Calculated properties

cyclo[CCCHCHCHCH] adsorbed on Ir(100) by rev-vdW-DF2 -> net QTAIM charge on the adsorbate -0.35 e, adsorption-induced work function shift Δφ for a surface area of 1.19 nm² per adsorbate -0.75 eV, largest harmonic frequency of the adsorbed species 3099 cm⁻¹
cubic Sc<sub>2</sub>O<sub>3</sub>, lead on the scandium site (Pb<sub>Sc</sub>), on the 8a site with 6 O neighbours at a mean 2.12 Å by DD-RSH-CAM (remark: spin-orbit coupling matters here, and is left out; the host's gap may be too wide; this method missed its lab check) -> (1+/1-) transition level above the valence band 3.90 eV, (1+/1-) transition level below the conduction band 3.38 eV
α-cristobalite SiO2(101) with 4.9 single silanols per nm², C atom (in a molecule with no bond to the surface; bonded to 3 H and C; one of 3 alike) of intact adsorbed Sb(OEt)3, coverage 0.61 per nm² by r²SCAN ΔSCF on r²SCAN+rVV10 geometries (remark: its lab check passed, but had no case like this; less sure, as electrons probably drifted into a level that the hole pulls down) -> C 1s binding energy (referenced to the vacuum level of the adsorbate-free surface, calibrated to one measured line) 290.45 eV
CdF<sub>2</sub>(111) slab, reaction Cd* + 2 F* + CO(g) → Cd vacancy + CdF2(CO)(g) at a top Cd atom (originally bonded to 7 F), 1.50 nm² cell by HSE06-D3(BJ)//r²SCAN+rVV10 (remark: not checked against measurements) -> overall reaction energy per removed atom 4.01 eV